Crystal & Space group & Functional & Remark & Result \\
\hline
Ag2EuSrS2F2 & P4mm & HSE06 & - & calculated least direct gap 1.06 eV \\
Rb2Sn3Cl8 & C2/m & r2SCAN+rVV10 & - & calculated least direct gap 3.14 eV; calculated band gap with spin-orbit coupling 3.00 eV \\
Cu$_{2}$MgSiSe$_{2}$S$_{2}$ & C2 & HSE06 & - & calculated least direct gap 2.49 eV; calculated band gap with spin-orbit coupling 2.48 eV \\
Cs$_{2}$AgZn$_{2}$F$_{7}$ & I4/mmm & HSE06 & - & calculated least direct gap 5.17 eV; calculated band gap with spin-orbit coupling 4.96 eV; calculated least direct gap with spin-orbit coupling 4.99 eV \\
KPbVBr6 & P-31c & HSE06 & - & calculated least direct gap 2.25 eV; calculated band gap with spin-orbit coupling 2.16 eV \\
PaCBr & C2/m & HSE06 & - & calculated least direct gap 0.71 eV \\
SrCa$_{2}$N$_{2}$ & P$\bar{3}$m1 & r²SCAN & - & calculated least direct gap 2.23 eV \\
Cs2RbMg3H9 & R-3m & r²SCAN & - & calculated least direct gap 4.02 eV \\
NaCeBrCl$_{4}$ & C2/m & HSE06 & - & calculated least direct gap 2.63 eV; calculated band gap with spin-orbit coupling 2.45 eV; calculated least direct gap with spin-orbit coupling 2.45 eV \\
KCON$_{5}$ & P2$_{1}$/c & HSE06 & - & calculated least direct gap 2.41 eV; calculated band gap with spin-orbit coupling 2.41 eV \\
Rb$_{3}$BiSe$_{3}$ & P2$_{1}$3 & r2SCAN+rVV10 & - & calculated least direct gap 2.40 eV; calculated band gap with spin-orbit coupling 2.07 eV \\
C$_{13}$H$_{13}$NOS & Pc & HSE06 & - & calculated least direct gap 4.33 eV; calculated band gap with spin-orbit coupling 4.30 eV \\
Na2CaNpCl8 & P2/m & HSE06 & - & calculated least direct gap 3.10 eV \\
C$_{19}$H$_{14}$O$_{2}$ & P$\bar{1}$ & HSE06 & - & calculated least direct gap 4.37 eV; calculated band gap with spin-orbit coupling 4.28 eV \\
Rb$_{2}$AgPSe$_{4}$ & P$\bar{1}$ & HSE06 & - & calculated least direct gap 2.41 eV; calculated band gap with spin-orbit coupling 2.33 eV \\
TlAgMnI$_{4}$ & I$\bar{4}$ & HSE06 & - & calculated least direct gap 3.58 eV; calculated band gap with spin-orbit coupling 3.14 eV \\
Th$_{2}$N$_{2}$S & P$\bar{3}$m1 & HSE06 & - & calculated least direct gap 2.61 eV; calculated band gap with spin-orbit coupling 2.34 eV; calculated least direct gap with spin-orbit coupling 2.57 eV \\
Ba5Nb2O10 & Cmc21 & HSE06 & - & calculated least direct gap 4.22 eV; calculated band gap with spin-orbit coupling 4.16 eV \\
NaAg$_{2}$YBr$_{6}$ & R3 & HSE06 & - & calculated least direct gap 3.64 eV; calculated band gap with spin-orbit coupling 3.61 eV \\
KAgSe$_{2}$ & C2/c & r2SCAN+rVV10 & - & calculated least direct gap 1.18 eV \\
CsSiHTeSe & Cm & HSE06 & - & calculated least direct gap 2.08 eV; calculated band gap with spin-orbit coupling 1.89 eV; calculated least direct gap with spin-orbit coupling 2.06 eV \\
NaAgCl4 & P21/c & HSE06 & - & calculated least direct gap 1.89 eV; calculated band gap with spin-orbit coupling 1.89 eV \\
C5H7Cl2N5O & Pnma & r2SCAN+rVV10 & - & calculated least direct gap 3.63 eV \\
Rb2IrBr4F2 & I4/mmm & HSE06 & - & calculated least direct gap 1.77 eV \\
LiZn$_{2}$F$_{5}$ & Cmcm & HSE06 & - & calculated least direct gap 6.92 eV; calculated band gap with spin-orbit coupling 6.59 eV \\
Rb3ThCl7 & Cm & HSE06 & - & calculated least direct gap 5.84 eV; calculated band gap with spin-orbit coupling 5.76 eV; calculated least direct gap with spin-orbit coupling 5.79 eV \\
RbHgClF2 & P4/mmm & r²SCAN & - & calculated least direct gap 2.74 eV; calculated band gap with spin-orbit coupling 0.67 eV \\
Mn15O20Br6 & Fm-3m & HSE06 & - & calculated least direct gap 1.45 eV \\
Rb$_{14}$Ba$_{2}$O$_{9}$ & P$\bar{3}$ & r2SCAN+rVV10 & - & calculated least direct gap 1.63 eV \\
Nb$_{3}$O$_{7}$F & Pnma & r²SCAN & - & calculated least direct gap 2.94 eV \\
TmAcNpO$_{6}$ & P$\bar{3}$1c & HSE06 & 4f levels left out & calculated least direct gap 3.95 eV \\
MgZn$_{2}$MnO$_{4}$ & I$\bar{4}$2m & HSE06 & - & calculated least direct gap 2.28 eV \\